Simulation summary

Compound & Space group & Case & Functional & Remark & Substitution energy [eV] \\
\hline
InAl₂N₃ & P3m1 & point defect Cd_Al (site 2 of 4), site fraction 1/12 & r²SCAN+D4 & doubtful: it includes the strain energy of another functional's geometry & 5.29 \\
TiGeO₄ & Pnc2 & point defect Al_Ti, site fraction 1/4 & SevenNet-l3i5 (machine-learned potential) & - & 2.03 \\